Relaxed structures from a DFT study of interstitial Ir in Al2O3 (R-3c)

They can include metastable forms and reference structures, such as a clean host or a free molecule. Learned potentials proposed many of the starting structures, and made any amorphous part.

A periodic cell (Al76IrO114, charge +2, net moment 1 μB), relaxed in DD-r2SCAN (32.2% exact exchange):
191
Lattice="4.7188 10.8976 -4.2966 7.0782 -9.5354 -4.2966 -11.797 -1.3622 -4.2966" pbc="T T T"
O -0.711 -1.5 -11.773
O 1.637 0.107 -11.823
O -0.881 1.383 -11.745
Al 0.029 -0.023 -10.951
Al -0.002 -2.733 -10.49
Al 2.363 1.367 -10.498
Al -2.359 1.358 -10.328
O -1.635 -5.337 -9.659
O -3.805 -4.089 -9.659
O 0.908 -4.081 -9.666
O -1.641 -2.843 -9.658
O 3.081 -2.822 -9.674
O -4.007 -1.259 -9.658
O 0.727 -1.255 -9.656
O 5.443 -1.243 -9.674
O 3.268 0.001 -9.672
O 0.733 1.246 -9.663
O 5.415 1.249 -9.666
O 3.083 2.839 -9.665
O -3.801 4.087 -9.68
O 0.918 4.087 -9.672
O -1.632 5.338 -9.676
O -1.436 -0.013 -9.631
O -4.011 1.249 -9.64
O -1.629 2.844 -9.643
Al -4.717 -5.437 -8.824
Al -0.006 -5.437 -8.83
Al -2.368 -1.387 -8.826
Al 2.365 -1.355 -8.83
Al 7.07 -1.372 -8.825
Al -4.736 2.741 -8.841
Al 0.025 2.73 -8.836
Al 4.709 2.729 -8.826
Al -2.354 6.812 -8.84
Al 2.342 -4.056 -8.373
Al 4.716 0.006 -8.356
Al -2.351 4.111 -8.36
Al 2.365 4.087 -8.352
Al -4.714 8.161 -8.356
Al -4.672 -8.16 -8.327
Al -2.366 -4.088 -8.346
Al 9.454 -0.075 -8.303
Al -4.745 -0.006 -8.35
Al 0.017 -0.017 -8.345
O -3.283 2.737 -7.555
O -0.913 -9.535 -7.521
O -3.065 -8.283 -7.513
O -5.445 -6.711 -7.527
O -0.72 -6.697 -7.513
O -3.277 -5.454 -7.516
O 1.412 -5.407 -7.529
O -5.443 -4.201 -7.519
O -0.74 -4.188 -7.507
O 3.992 -4.141 -7.534
O -3.088 -2.614 -7.51
O 1.631 -2.601 -7.517
O 6.354 -2.61 -7.522
O -5.638 -1.363 -7.514
O -0.919 -1.363 -7.506
O 8.518 -1.387 -7.504
O 3.8 -1.342 -7.521
O -3.091 -0.12 -7.542
O 1.637 -0.106 -7.509
O 6.359 -0.11 -7.527
O -5.453 1.478 -7.523
O -0.709 1.475 -7.545
O 3.999 1.477 -7.517
O 1.451 2.724 -7.517
O 6.178 2.721 -7.527
O -5.447 3.979 -7.53
O -0.713 3.983 -7.528
O 4.004 3.977 -7.523
O 8.7 3.957 -7.479
O -7.801 5.546 -7.512
O 1.638 5.548 -7.514
O -3.079 5.567 -7.528
O -5.628 6.805 -7.52
O -0.915 6.813 -7.526
O -3.084 8.061 -7.527
O 8.731 1.417 -7.435
Al -2.361 1.366 -6.858
Al -7.075 -6.798 -6.677
Al -2.354 -6.807 -6.675
Al 2.265 -6.757 -6.724
Al -4.727 -2.728 -6.684
Al -0.002 -2.722 -6.68
Al 4.72 -2.675 -6.689
Al 9.44 -2.739 -6.669
Al 7.055 1.347 -6.662
Al -7.083 1.357 -6.688
Al 2.366 1.361 -6.682
Al 4.722 5.447 -6.681
Al -4.718 5.457 -6.696
Al -0.004 5.455 -6.69
Al -2.393 9.523 -6.687
Al 2.28 -9.616 -6.204
Al -4.711 -5.445 -6.205
Al -0.029 -5.426 -6.203
Al 4.693 -5.332 -6.24
Al -7.084 -1.367 -6.214
Al -2.363 -1.376 -6.212
Al 2.355 -1.361 -6.208
Al 7.081 -1.369 -6.199
Al -9.405 2.736 -6.202
Al -4.749 2.747 -6.234
Al 0.022 2.739 -6.227
Al 4.711 2.726 -6.207
Al -2.363 6.825 -6.22
Al 2.357 6.761 -6.2
Al 7.08 6.809 -6.209
O -1.653 2.669 -5.454
O 0.911 -6.805 -5.382
O 5.623 -6.726 -5.367
O -1.643 -5.556 -5.364
O 3.082 -5.581 -5.392
O 7.815 -5.553 -5.368
O -8.698 -3.985 -5.382
O -3.995 -3.973 -5.37
O 0.72 -3.973 -5.368
O 5.449 -3.948 -5.375
O -6.162 -2.72 -5.373
O -1.448 -2.714 -5.352
O 3.273 -2.722 -5.375
O -8.719 -1.477 -5.376
O -3.994 -1.462 -5.362
O 0.722 -1.477 -5.363
O 5.44 -1.462 -5.375
O -6.373 0.11 -5.376
O -1.623 0.13 -5.41
O 3.073 0.11 -5.366
O -3.839 1.341 -5.441
O -8.526 1.361 -5.368
O 0.899 1.365 -5.362
O 5.626 1.362 -5.372
O -6.356 2.617 -5.363
O 3.078 2.61 -5.372
O -4.008 4.225 -5.413
O 0.718 4.196 -5.363
O 5.44 4.192 -5.38
O 3.277 5.428 -5.368
O -1.441 5.473 -5.385
O 0.723 6.697 -5.368
O 5.446 6.687 -5.372
O 3.085 8.227 -5.355
O 0.937 9.531 -5.36
O 3.03 -8.128 -5.342
Al -4.767 -0.013 -4.562
Al -2.377 4.161 -4.586
Al -2.362 -4.089 -4.53
Al 2.357 -4.079 -4.538
Al -9.425 -0.007 -4.53
Al 0.02 -0.02 -4.544
Al 4.712 -0.001 -4.537
Al 2.361 4.08 -4.533
Al 4.735 8.142 -4.516
Al -2.386 1.432 -4.42
Al 4.745 -8.243 -4.173
Al -4.722 -2.736 -4.065
Al 0.001 -2.732 -4.054
Al 4.72 -2.723 -4.063
Al -7.091 1.369 -4.063
Al 2.368 1.358 -4.063
Al 4.712 5.442 -4.059
Al 0.007 5.458 -4.064
Al 2.339 -6.791 -4.048
O -3.222 2.966 -3.382
O -0.672 1.317 -3.25
O 1.637 -5.335 -3.229
O -0.914 -4.089 -3.217
O 3.807 -4.097 -3.241
O -3.09 -2.863 -3.217
O 1.639 -2.838 -3.224
O -5.456 -1.259 -3.224
O 4.001 -1.256 -3.228
O -0.723 -1.23 -3.201
O -3.265 -0.085 -3.225
O 1.447 -0.006 -3.211
O -5.426 1.24 -3.229
O 3.994 1.247 -3.224
O 1.662 2.837 -3.223
O -0.938 4.09 -3.232
O 3.81 4.085 -3.217
O 1.635 5.33 -3.215
Al -2.335 -1.479 -2.352
Al 2.387 -1.385 -2.39
Al 0.078 2.805 -2.388
Ir -2.36 1.362 -2.148
Al 0.093 -0.055 -1.869
O 0.946 -1.405 -1.064
O 0.706 1.484 -1.067
O -1.498 -0.242 -0.915

A periodic cell (Al76IrO114, charge +1), relaxed in DD-r2SCAN (32.2% exact exchange):
191
Lattice="4.7188 10.8976 -4.2966 7.0782 -9.5354 -4.2966 -11.797 -1.3622 -4.2966" pbc="T T T"
O 1.638 0.103 -11.811
O -0.7 -1.543 -11.708
O -0.878 1.414 -11.707
Al 0.023 -0.025 -10.949
Al -0.002 -2.733 -10.468
Al 2.36 1.37 -10.495
Al -2.355 1.356 -10.371
O -1.642 -5.344 -9.656
O -3.81 -4.096 -9.658
O 0.9 -4.076 -9.658
O 3.076 -2.804 -9.681
O -4.004 -1.258 -9.655
O 5.446 -1.242 -9.668
O 3.27 0.007 -9.669
O 0.736 1.248 -9.652
O 5.425 1.246 -9.671
O 3.089 2.839 -9.664
O -3.802 4.084 -9.69
O 0.919 4.084 -9.678
O -1.63 5.333 -9.688
O -1.644 -2.851 -9.638
O 0.73 -1.251 -9.636
O -1.439 -0.009 -9.623
O -4.008 1.252 -9.649
O -1.636 2.845 -9.646
Al -4.733 2.737 -8.853
Al -4.73 -5.45 -8.838
Al -0.013 -5.436 -8.825
Al -2.369 -1.383 -8.814
Al 7.084 -1.371 -8.819
Al 2.368 -1.347 -8.82
Al 0.019 2.733 -8.837
Al 4.724 2.727 -8.835
Al -2.353 6.806 -8.849
Al 2.333 -4.049 -8.37
Al -4.745 -0.002 -8.356
Al 4.723 0.008 -8.356
Al -2.352 4.105 -8.368
Al 2.37 4.082 -8.355
Al -4.715 8.16 -8.357
Al -4.661 -8.177 -8.329
Al -2.374 -4.088 -8.341
Al 9.477 -0.058 -8.273
Al 0.014 -0.009 -8.339
O 3.996 -4.07 -7.555
O -3.286 2.735 -7.56
O -0.914 -9.531 -7.521
O -3.058 -8.281 -7.505
O -5.45 -6.722 -7.548
O -0.721 -6.698 -7.515
O -3.281 -5.46 -7.519
O 1.398 -5.402 -7.525
O -5.444 -4.208 -7.528
O -0.75 -4.185 -7.5
O -3.09 -2.612 -7.508
O 1.622 -2.594 -7.508
O 6.365 -2.606 -7.519
O -5.639 -1.363 -7.522
O 8.529 -1.385 -7.491
O -0.927 -1.347 -7.489
O 3.799 -1.327 -7.515
O -3.1 -0.115 -7.536
O 1.635 -0.1 -7.502
O 6.364 -0.109 -7.522
O -5.463 1.482 -7.538
O -0.713 1.484 -7.536
O 4.003 1.479 -7.52
O 1.452 2.726 -7.518
O 6.189 2.719 -7.544
O -5.452 3.985 -7.547
O -0.709 3.992 -7.538
O 4.01 3.974 -7.53
O 8.714 3.954 -7.514
O -7.8 5.532 -7.509
O 1.642 5.538 -7.516
O -3.075 5.57 -7.541
O -5.623 6.801 -7.521
O -0.914 6.813 -7.535
O -3.088 8.06 -7.526
O 8.73 1.441 -7.429
Al -2.362 1.362 -6.832
Al -7.077 -6.81 -6.691
Al -2.35 -6.806 -6.676
Al 2.307 -6.769 -6.749
Al -4.727 -2.731 -6.691
Al -0.015 -2.716 -6.67
Al 4.723 -2.666 -6.687
Al 9.445 -2.743 -6.664
Al -7.086 1.353 -6.691
Al 2.365 1.365 -6.676
Al 7.066 1.354 -6.669
Al 4.73 5.443 -6.69
Al -4.717 5.467 -6.708
Al 0.001 5.461 -6.695
Al -2.399 9.526 -6.686
Al 4.682 -5.376 -6.291
Al -4.768 2.769 -6.257
Al 2.298 -9.638 -6.22
Al -4.712 -5.45 -6.215
Al -0.013 -5.431 -6.206
Al -7.083 -1.371 -6.216
Al 2.343 -1.355 -6.197
Al 7.088 -1.368 -6.198
Al -2.37 -1.345 -6.188
Al -9.414 2.728 -6.204
Al 0.019 2.745 -6.226
Al 4.713 2.722 -6.215
Al -2.365 6.843 -6.229
Al 2.366 6.761 -6.199
Al 7.08 6.807 -6.216
O -3.885 1.372 -5.454
O -1.664 2.738 -5.469
O -4.024 4.265 -5.461
O 3.08 -8.153 -5.417
O 0.929 -6.816 -5.392
O 5.608 -6.84 -5.447
O -1.636 -5.558 -5.367
O 3.086 -5.581 -5.397
O 7.801 -5.565 -5.373
O -8.695 -3.991 -5.386
O -3.995 -3.982 -5.376
O 0.717 -3.969 -5.366
O 5.436 -3.974 -5.388
O -6.165 -2.731 -5.385
O 3.267 -2.716 -5.369
O -8.707 -1.482 -5.366
O -4.014 -1.476 -5.38
O 0.702 -1.461 -5.354
O 5.443 -1.468 -5.375
O -6.372 0.108 -5.383
O 3.077 0.111 -5.366
O -1.678 0.197 -5.38
O -8.523 1.361 -5.369
O 0.901 1.369 -5.366
O 5.628 1.361 -5.379
O -6.366 2.628 -5.373
O 3.082 2.608 -5.375
O 0.72 4.201 -5.365
O 5.442 4.189 -5.391
O 3.278 5.422 -5.371
O -1.431 5.505 -5.398
O 0.733 6.696 -5.364
O 5.445 6.685 -5.377
O 3.092 8.232 -5.353
O -1.458 -2.703 -5.344
O 0.953 9.521 -5.339
Al -4.761 -0.023 -4.558
Al -2.401 4.245 -4.605
Al -2.363 -4.092 -4.53
Al 2.359 -4.085 -4.543
Al -9.415 -0.011 -4.525
Al -0.023 0.007 -4.523
Al 4.713 -0.003 -4.537
Al 2.362 4.072 -4.534
Al 4.735 8.142 -4.506
Al -2.513 1.652 -4.396
Al 4.787 -8.252 -4.246
Al 2.361 -6.801 -4.076
Al -4.727 -2.738 -4.071
Al 4.716 -2.731 -4.068
Al 2.358 1.34 -4.055
Al -7.085 1.37 -4.068
Al 4.708 5.438 -4.068
Al 0.014 5.459 -4.061
Al 0.002 -2.725 -4.045
O -3.286 3.15 -3.443
O 1.643 -5.345 -3.24
O -0.911 -4.096 -3.22
O 3.807 -4.101 -3.244
O -3.096 -2.891 -3.216
O 1.641 -2.847 -3.224
O -5.497 -1.284 -3.233
O -0.726 -1.255 -3.177
O 4.006 -1.261 -3.228
O -3.361 -0.227 -3.243
O 1.474 -0.031 -3.204
O -5.429 1.239 -3.248
O 3.994 1.244 -3.226
O -0.558 1.254 -3.227
O 1.664 2.835 -3.223
O -0.932 4.094 -3.243
O 3.808 4.081 -3.223
O 1.638 5.328 -3.213
Al -2.353 -1.49 -2.36
Al 2.385 -1.387 -2.389
Al 0.066 2.775 -2.393
Ir -2.303 1.154 -2.281
Al 0.068 -0.051 -1.831
O 0.956 -1.413 -1.056
O 0.738 1.483 -1.041
O -1.388 -0.226 -0.682

A periodic cell (Al76IrO114, charge +3), relaxed in r2SCAN:
191
Lattice="4.7594 10.9914 -4.332 7.1392 -9.6175 -4.332 -11.8986 -1.3739 -4.332" pbc="T T T"
O -0.732 -1.49 -11.91
O 1.642 0.138 -11.912
O -0.925 1.369 -11.909
Al -0.013 -0.004 -11.061
Al 0.017 -2.736 -10.594
Al -2.384 1.379 -10.588
Al 2.404 1.325 -10.54
O 0.735 -1.252 -9.752
O -1.449 0.007 -9.752
O -4.024 1.258 -9.754
O 0.739 1.288 -9.763
O 5.483 1.26 -9.756
O -1.651 2.865 -9.756
O -1.591 -5.414 -9.655
O -3.806 -4.139 -9.748
O 0.939 -4.103 -9.748
O -1.644 -2.866 -9.748
O 3.111 -2.862 -9.74
O -4.023 -1.267 -9.749
O 5.487 -1.264 -9.748
O 3.308 -0.02 -9.738
O 3.093 2.822 -9.669
O -3.838 4.124 -9.748
O 0.897 4.154 -9.669
O -1.673 5.389 -9.738
Al 0.115 -5.459 -8.905
Al -4.849 -5.414 -8.905
Al 2.381 -1.384 -8.897
Al 7.134 -1.357 -8.916
Al -2.375 -1.346 -8.911
Al -4.743 2.744 -8.916
Al -0.027 2.737 -8.884
Al 4.782 2.73 -8.884
Al -2.389 6.873 -8.897
Al -2.38 -6.87 -8.646
Al -4.853 -8.258 -8.407
Al 2.408 -4.105 -8.417
Al -2.346 -4.033 -8.407
Al -4.744 -0.009 -8.434
Al 0.004 -0.007 -8.418
Al 4.762 -0.01 -8.414
Al 9.518 0.018 -8.434
Al -2.39 4.124 -8.414
Al -4.76 8.211 -8.417
Al 2.379 4.122 -8.227
O -0.948 -9.623 -7.568
O -3.109 -8.204 -7.595
O -0.86 -6.833 -7.595
O -5.481 -6.733 -7.568
O -3.172 -5.571 -7.595
O 1.439 -5.516 -7.58
O -0.712 -4.253 -7.569
O -5.461 -4.239 -7.58
O 4.036 -4.238 -7.576
O -3.112 -2.632 -7.577
O 1.654 -2.644 -7.577
O 6.406 -2.629 -7.575
O -5.684 -1.369 -7.578
O -0.921 -1.383 -7.591
O 3.837 -1.377 -7.574
O 8.586 -1.34 -7.586
O -3.104 -0.118 -7.588
O 1.654 -0.12 -7.59
O 6.409 -0.107 -7.58
O -5.454 1.478 -7.586
O -0.732 1.478 -7.587
O 4.044 1.476 -7.582
O 8.792 1.494 -7.588
O -3.298 2.747 -7.58
O 1.446 2.734 -7.553
O 6.225 2.749 -7.587
O -5.481 4.01 -7.575
O -0.744 4.003 -7.582
O 4.048 4.008 -7.553
O 8.797 4.016 -7.592
O -7.872 5.583 -7.565
O -3.112 5.609 -7.574
O 1.644 5.625 -7.553
O -5.689 6.867 -7.576
O -0.932 6.871 -7.59
O -3.117 8.133 -7.577
Al 9.506 -2.666 -6.782
Al -7.063 1.345 -6.782
Al 2.389 1.348 -6.757
Al -0.028 5.5 -6.757
Al 4.777 5.518 -6.757
Al -7.159 -6.869 -6.73
Al 2.389 -6.879 -6.729
Al -4.757 -2.735 -6.729
Al 0.01 -2.732 -6.73
Al 4.755 -2.74 -6.74
Al -2.385 1.366 -6.748
Al 7.148 1.374 -6.748
Al -4.751 5.495 -6.74
Al -2.371 9.601 -6.73
Al 2.377 -9.623 -6.256
Al -2.38 -6.87 -6.349
Al 4.74 -5.487 -6.262
Al -7.138 -1.394 -6.262
Al -2.374 -1.373 -6.256
Al 2.382 -1.382 -6.253
Al 7.13 -1.36 -6.265
Al -4.744 2.749 -6.265
Al -0.02 2.722 -6.254
Al 4.791 2.744 -6.254
Al -2.389 6.872 -6.253
Al 2.367 6.899 -6.254
Al 7.145 6.876 -6.253
Al -4.814 -5.493 -6.208
Al 0.029 -5.45 -6.208
O 3.114 2.614 -5.464
O 0.706 4.24 -5.464
O 3.318 5.512 -5.464
O 3.097 -8.128 -5.42
O 0.894 -6.873 -5.431
O 5.683 -6.86 -5.416
O 3.097 -5.607 -5.42
O -8.794 -4.012 -5.408
O -4.014 -4.032 -5.431
O 0.743 -3.994 -5.406
O 5.463 -4.004 -5.416
O -6.212 -2.758 -5.42
O -1.454 -2.75 -5.424
O 3.302 -2.744 -5.408
O -8.783 -1.51 -5.416
O -4.029 -1.497 -5.42
O 0.73 -1.486 -5.416
O 5.499 -1.493 -5.402
O -6.42 0.108 -5.416
O -1.659 0.108 -5.422
O 3.121 0.1 -5.415
O 0.918 1.343 -5.433
O -3.846 1.369 -5.417
O 5.69 1.374 -5.408
O -6.442 2.617 -5.416
O -1.655 2.629 -5.408
O -4.043 4.227 -5.402
O 5.516 4.246 -5.433
O -1.475 5.49 -5.415
O 0.703 6.777 -5.433
O 5.491 6.775 -5.415
O 3.104 8.363 -5.408
O 0.922 9.626 -5.422
O -1.611 -5.602 -5.337
O 7.863 -5.54 -5.323
O -8.653 1.337 -5.323
Al 2.379 4.122 -4.798
Al 4.732 -8.253 -4.579
Al -2.376 -4.093 -4.552
Al 2.387 -4.115 -4.565
Al -9.545 -0.118 -4.573
Al -4.738 -0.018 -4.579
Al -0.013 -0.012 -4.584
Al 4.777 -0.002 -4.578
Al -2.391 4.108 -4.578
Al 4.752 8.26 -4.578
Al 2.383 -6.862 -4.086
Al -4.769 -2.748 -4.086
Al 0.007 -2.74 -4.082
Al 4.73 -2.732 -4.085
Al -7.08 1.3 -4.076
Al 2.384 1.313 -4.136
Al -2.395 1.365 -4.102
Al -0.056 5.522 -4.135
Al 4.809 5.531 -4.135
O 1.535 2.791 -3.416
O 3.954 4.056 -3.416
O 1.649 5.519 -3.416
O 1.656 -5.377 -3.258
O -3.114 -2.853 -3.255
O -5.498 -1.259 -3.26
O -3.31 -0.001 -3.256
O -0.753 1.236 -3.254
O -0.922 -4.105 -3.25
O 3.842 -4.115 -3.245
O 1.654 -2.858 -3.242
O -0.733 -1.266 -3.248
O 4.031 -1.255 -3.244
O 1.452 -0.007 -3.243
O -5.483 1.263 -3.245
O 4.011 1.278 -3.232
O -3.104 2.859 -3.246
O -0.9 4.131 -3.232
Al -2.385 -1.366 -2.416
Al 2.374 -1.381 -2.408
Al -0.064 2.696 -2.45
Ir 2.379 4.122 -2.237
Al -0.008 -0.014 -1.933
O 0.922 -1.36 -1.07
O -1.651 -0.102 -1.085
O 0.727 1.522 -1.084

A periodic cell (Al76IrO114, charge +2, net moment 1 μB), relaxed in r2SCAN:
191
Lattice="4.7594 10.9914 -4.332 7.1392 -9.6175 -4.332 -11.8986 -1.3739 -4.332" pbc="T T T"
O -0.718 -1.515 -11.869
O 1.652 0.107 -11.919
O -0.887 1.394 -11.844
Al 0.03 -0.024 -11.043
Al -0.002 -2.757 -10.574
Al 2.384 1.38 -10.582
Al -2.379 1.37 -10.41
O 3.107 -2.846 -9.754
O 5.488 -1.254 -9.753
O 3.295 0.001 -9.751
O -3.833 4.121 -9.761
O 0.926 4.122 -9.751
O -1.645 5.383 -9.757
O -1.649 -5.382 -9.738
O -3.838 -4.125 -9.738
O 0.916 -4.116 -9.745
O -1.655 -2.867 -9.736
O -4.041 -1.269 -9.737
O 0.733 -1.266 -9.735
O -1.449 -0.013 -9.71
O -4.045 1.26 -9.721
O 0.739 1.257 -9.742
O 5.461 1.259 -9.746
O -1.642 2.868 -9.724
O 3.109 2.863 -9.743
Al -4.758 -5.484 -8.899
Al -0.006 -5.484 -8.904
Al -2.389 -1.399 -8.9
Al 2.385 -1.367 -8.905
Al 7.13 -1.385 -8.899
Al -4.777 2.764 -8.916
Al 0.025 2.754 -8.91
Al 4.75 2.752 -8.901
Al -2.373 6.871 -8.916
Al -4.707 -8.232 -8.394
Al -2.387 -4.123 -8.411
Al 2.362 -4.09 -8.439
Al 9.534 -0.08 -8.369
Al -4.786 -0.007 -8.417
Al 0.017 -0.017 -8.411
Al 4.757 0.006 -8.423
Al -2.372 4.146 -8.427
Al 2.386 4.122 -8.418
Al -4.754 8.232 -8.423
O -0.921 -9.617 -7.583
O -3.09 -8.354 -7.573
O -5.491 -6.771 -7.592
O -0.727 -6.754 -7.575
O -3.305 -5.5 -7.576
O 1.423 -5.454 -7.591
O -5.49 -4.238 -7.581
O -0.747 -4.224 -7.568
O 4.026 -4.173 -7.597
O -3.115 -2.636 -7.57
O 1.645 -2.623 -7.579
O 6.409 -2.632 -7.584
O -5.686 -1.374 -7.576
O -0.928 -1.374 -7.566
O 3.833 -1.353 -7.583
O 8.591 -1.401 -7.563
O -3.118 -0.121 -7.603
O 1.651 -0.107 -7.571
O 6.413 -0.111 -7.588
O -5.499 1.49 -7.585
O -0.715 1.488 -7.606
O 4.034 1.49 -7.579
O 1.463 2.747 -7.578
O 6.233 2.745 -7.592
O -3.311 2.76 -7.617
O -5.493 4.013 -7.592
O -0.719 4.017 -7.59
O 4.039 4.01 -7.584
O -7.867 5.593 -7.573
O -3.105 5.615 -7.591
O 1.652 5.596 -7.575
O -5.677 6.863 -7.582
O -0.923 6.872 -7.589
O -3.111 8.13 -7.589
O 8.805 1.428 -7.499
O 8.778 3.99 -7.547
Al -2.381 1.378 -6.917
Al 2.283 -6.819 -6.781
Al -4.758 5.504 -6.753
Al -7.136 -6.857 -6.737
Al -2.374 -6.865 -6.731
Al -4.769 -2.752 -6.742
Al 9.522 -2.763 -6.725
Al -0.003 -2.745 -6.737
Al 4.761 -2.696 -6.747
Al -7.144 1.368 -6.745
Al 2.387 1.372 -6.739
Al 7.115 1.359 -6.72
Al -0.004 5.502 -6.748
Al 4.763 5.494 -6.738
Al -2.415 9.605 -6.744
Al 2.301 -9.705 -6.255
Al -4.751 -5.492 -6.254
Al -0.029 -5.472 -6.252
Al 4.73 -5.377 -6.293
Al -7.146 -1.379 -6.264
Al -2.384 -1.387 -6.258
Al 2.375 -1.372 -6.257
Al 4.751 2.749 -6.256
Al -9.484 2.76 -6.251
Al -4.791 2.772 -6.284
Al 0.023 2.763 -6.275
Al -2.384 6.885 -6.27
Al 7.141 6.867 -6.258
Al 7.142 -1.381 -6.247
Al 2.378 6.818 -6.248
O -3.874 1.354 -5.483
O -1.667 2.693 -5.496
O -4.042 4.262 -5.458
O 3.044 -8.196 -5.397
O 0.917 -6.863 -5.426
O 5.679 -6.775 -5.423
O -1.657 -5.604 -5.408
O 3.106 -5.627 -5.435
O 7.884 -5.599 -5.411
O -8.773 -4.02 -5.427
O -4.03 -4.006 -5.414
O 0.726 -4.007 -5.412
O 5.495 -3.982 -5.42
O -6.214 -2.744 -5.419
O -1.461 -2.737 -5.395
O 3.301 -2.745 -5.419
O -8.793 -1.49 -5.42
O -4.028 -1.473 -5.403
O 0.728 -1.49 -5.408
O 5.487 -1.474 -5.42
O -6.43 0.111 -5.422
O -1.639 0.132 -5.448
O 3.1 0.111 -5.411
O -8.598 1.373 -5.412
O 0.905 1.377 -5.403
O 5.675 1.374 -5.417
O -6.412 2.64 -5.408
O 3.104 2.632 -5.416
O 0.725 4.233 -5.407
O 5.487 4.228 -5.425
O -1.453 5.522 -5.432
O 3.306 5.474 -5.412
O 5.493 6.745 -5.416
O 0.729 6.753 -5.411
O 3.112 8.294 -5.398
O 0.945 9.609 -5.4
Al -2.382 -4.124 -4.568
Al 2.378 -4.113 -4.578
Al -9.505 -0.008 -4.568
Al -4.813 -0.012 -4.602
Al 0.019 -0.023 -4.582
Al 4.752 -0.001 -4.577
Al 2.382 4.115 -4.572
Al -2.396 4.201 -4.626
Al 4.777 8.212 -4.556
Al -2.41 1.449 -4.454
Al 4.789 -8.32 -4.209
Al 2.359 -6.847 -4.081
Al -4.762 -2.76 -4.096
Al 0.001 -2.757 -4.085
Al 4.761 -2.747 -4.095
Al -7.154 1.382 -4.095
Al 2.388 1.369 -4.094
Al 0.008 5.507 -4.096
Al 4.753 5.488 -4.09
O -3.256 3.003 -3.409
O 1.651 -5.38 -3.255
O 3.84 -4.133 -3.268
O 1.653 -2.863 -3.251
O -5.506 -1.271 -3.252
O 4.036 -1.266 -3.255
O -5.477 1.25 -3.26
O -0.666 1.326 -3.266
O 4.029 1.258 -3.252
O -0.946 4.13 -3.263
O -0.922 -4.125 -3.244
O -3.116 -2.888 -3.243
O -0.728 -1.243 -3.228
O -3.301 -0.095 -3.24
O 1.462 -0.007 -3.237
O 1.677 2.863 -3.249
O 3.843 4.12 -3.244
O 1.65 5.376 -3.242
Al -2.351 -1.493 -2.37
Al 2.408 -1.398 -2.411
Al 0.078 2.835 -2.408
Ir -2.38 1.374 -2.165
Al 0.095 -0.051 -1.882
O 0.955 -1.416 -1.072
O 0.717 1.498 -1.071
O -1.505 -0.256 -0.922
